First-principles data

Ba<sub>5</sub>CrN<sub>5</sub> [C2/m, No. 12], Cs substituting for Ba (site 2 of 4), substituted fraction x = 1/20 by vdW-DF-cx => net spin magnetisation per cell 1 μ_B, largest atomic spin magnetic moment 0.129 μ_B
Na<sub>2</sub>LiWO<sub>3</sub>F<sub>3</sub> [R3, No. 146] by GGA-PBEsol => calculated density 4.529 g/cm3, avg. NN distance r<sub>NN</sub> 2.010 Å, lattice parameter along the a axis 5.347 Å, lattice parameter c 15.18 Å, mean separation ⟨d⟩ between sodium and its 6 closest neighbors 2.343 Å, mean separation ⟨d⟩ between lithium and its 6 closest neighbors 2.127 Å
W<sub>3</sub>TeO<sub>12</sub> [R-3, No. 148] by r²SCAN (remark: doubtful: two programs disagree under PBEsol) => avg. NN distance r<sub>NN</sub> 1.901 Å
InAl<sub>3</sub>P<sub>3</sub>Sb [R3m, No. 160], Mg substituting for Al (next to 4 P), substituted fraction x = 1/12 by GGA-PBEsol => energy of substitution 0.15 eV
Zr3N2 [R3m], (11-20) surface, 8.0 Å film by r²SCAN => avg. NN distance r<sub>NN</sub> 2.139 Å, distance between the top and bottom atomic planes of the slab 6.584 Å, shortest interatomic contact 2.007 Å
TaMoN<sub>2</sub> [P-6m2, No. 187] by r2SCAN+SOC => V/N 10.4 Å³ per atom
MnPt<sub>5</sub> [Cmmm, No. 65] by r²SCAN => computed bandgap 0.00 eV
KTlSe<sub>3</sub> [Cmc2<sub>1</sub>, No. 36], (110) surface, 6.0 Å thick film by r²SCAN => E<sub>surf</sub> 0.19 J/m^2
AuSn<sub>5</sub>Sb<sub>4</sub> [I4/mmm, No. 139], (100) surface, 8.5 Å thick film by HSE => WF 4.78 eV
Pd<sub>5</sub>AuCu<sub>2</sub> [I4/mmm, No. 139], Pt substituting for Cu, substituted fraction x = 1/8 by PET-OMat-S (machine-learned potential) => energy of substitution 0.17 eV
Rb3PoH [R-3m], neutral O interstitial, 35-atom cell by r²SCAN => computed widest band gap in the vicinity of the Fermi level 1.582 eV, computed HOMO-LUMO gap 1.582 eV
Mg8AuAl2 [Immm], neutral Au vacancy, 44-atom cell by r²SCAN => avg. 1NN radial relaxation around the defect (+ outward, − inward) -0.028 Å, largest displacement of a host atom 0.355 Å
WV3SeTe7 [R3m] by r2SCAN+rVV10 => lattice parameter along the a axis 3.564 Å, lattice parameter c 82.58 Å
FrKCl<sub>2</sub> [R-3m, No. 166], (11-20) surface, 9.3 Å thick film by PBEsol+SOC => computed bandgap 4.04 eV
RbSrSb [P4/nmm, No. 129], (100) surface, 8.4 Å thick film by GGA-PBEsol => E<sub>vac</sub> − E<sub>CBM</sub> 2.64 eV
Ni3In2Bi [P-6m2] by r²SCAN => near-Fermi-level density of states (DOS, window half-width ≈ 0.4 eV) 0.478 states/eV per atom
Rh<sub>3</sub>BSn [P4/mbm, No. 127], (101) surface, 10.2 Å thick film by GGA-PBEsol => near-Fermi-level density of states (DOS, window half-width ≈ 0.2 eV) 0.522 states/eV per atom
TiAsS4 [P2/m], sheet, 2 layers by r2SCAN+D3(BJ) => computed bandgap 0.00 eV
La<sub>2</sub>GeS<sub>5</sub> [Pbam, No. 55], (100) surface, 11.6 Å thick film by GGA-PBEsol => E<sub>surf</sub> 0.57 J/m^2
TaPtCuZn [F-43m, No. 216], (110) surface, 13.0 Å thick film by HSE (remark: doubtful: it includes the strain energy of another functional's geometry) => E<sub>surf</sub> 2.13 J/m^2
HfZrGe<sub>2</sub> [Pmc2<sub>1</sub>, No. 26], Pb substituting for Ge (next to 2 Ge, 4 Hf and 3 Zr), substituted fraction x = 1/16 by optB88-vdW => near-Fermi-level density of states (DOS, window half-width ≈ 0.4 eV) 0.323 states/eV per atom
TiMnAl<sub>2</sub> [P4/mmm, No. 123], neutral missing Ti atom, 32-atom supercell by r²SCAN => avg. 1NN radial relaxation around the defect (+ outward, − inward) -0.033 Å, largest displacement of a host atom 0.069 Å
In<sub>3</sub>GaAl<sub>2</sub>As<sub>6</sub> [Cm, No. 8], neutral Ga-on-Al antisite defect (site 1 of 2), supercell size: 36 atoms, reference: pure elements by DFT-LDA (remark: doubtful: it includes the strain energy of another functional's geometry) => E<sub>form</sub> 0.37 eV
BaPdGe3, (100) film, about 9 Å thick, with Ni for the outermost Pd by HSEsol => computed bandgap 0.00 eV
NaLi<sub>3</sub>O<sub>4</sub> [C2/m, No. 12] by HSE => computed bandgap 4.29 eV
1T-hafnium(IV) telluride, Ca substituting for Hf, substituted fraction x = 1/9 by vdW-DF-C09 => near-Fermi-level density of states (DOS, window half-width ≈ 0.4 eV) 0.282 states/eV per atom
AgZn<sub>2</sub>AlO<sub>4</sub> [I-42m, No. 121], Pb substituting for Al, substituted fraction x = 1/4 by GGA-PBEsol (remark: doubtful) => energy of substitution 6.06 eV
ZrAg2In [P4mm], (110) surface, 6.8 Å film by MS-PBEl => near-Fermi-level density of states (DOS, window half-width ≈ 0.2 eV) 0.628 states/eV per atom
V<sub>3</sub>Fe<sub>2</sub> [P4/mmm, No. 123] by r²SCAN (remark: doubtful) => near-Fermi-level density of states (DOS, window half-width ≈ 0.2 eV) 0.788 states/eV per atom, largest atomic spin magnetic moment 2.532 μ_B
Au<sub>8</sub>InSn<sub>2</sub> [C2/m, No. 12] by GGA-PBEsol => formation energy per atom -0.07 eV per atom
LiHTe [Pmc2<sub>1</sub>, No. 26], (110) surface, 11.2 Å thick film by GGA-PBEsol => E<sub>surf</sub> 0.16 J/m^2
Ti<sub>6</sub>Sn<sub>2</sub>O [Fm-3m, No. 225], (111) surface, 19.1 Å thick film by DFT-LDA (remark: doubtful: it includes the strain energy of another functional's geometry) => E<sub>surf</sub> 1.94 J/m^2